Computed values

Q: What does rev-vdW-DF2 give for the reaction CoO(Cp)* → Co(Cp)* + O* on Co(0001)?
A: The ν‡ (magnitude of the imaginary frequency, fixed slab) is 127 1/cm, the net adsorbate charge at the transition state from Bader analysis is -0.68 e and the ZPE difference between transition state and initial state is -0.04 eV.